DFT results

(0001)-oriented wurtzite-phase ZnO, surface-hydroxylated to 5.6 bridging OH groups/nm², surface Zn atom (bonded to 3 O, and to O of the adsorbate; 1.5 Å below the adsorbate-free surface's top heavy atom) beside the adsorbed product of the step O-Sn(iPr)(NMe2)2* + H2O → O-Sn(iPr)(NMe2)(OH)* + HNMe2 (earlier: Sn(iPr)(NMe2)3 binds at O-H and loses NMe2 as HNMe2), surface coverage 0.92 nm⁻² | HSE06 ΔSCF on r2SCAN+rVV10 geometries (remark: its lab check passed, but had no case like this; the slab has an unscreened polarization field; the slab's own field lowers the top's lines by roughly 0.2 eV against the substrate's; the product may have lower forms) | EB(Zn 2p3/2) − EB(substrate Zn 2p3/2): -0.06 eV